Simulation summary

## ordered Sc0.5In0.5N (R-3m, rhombohedral)
PBEsol results
Θ_D (elastic): 594.5 K

## hcp magnesium metal
vdW-DF2 results
Θ_D (elastic): 385.1 K
expt.: Debye temperature 330 K (hexagonal)